{"formula": "Bi2Fe4O9", "sg": "Pbam", "xc": "revTPSS", "formation energy from the elements [eV atom⁻¹]": -1.25}
{"formula": "TiAu2", "sg": "I4/mmm", "case": "single point on the r2SCAN geometry", "xc": "RPA", "remark": "from hcp Ti", "formation energy from the elements [eV atom⁻¹]": -0.44}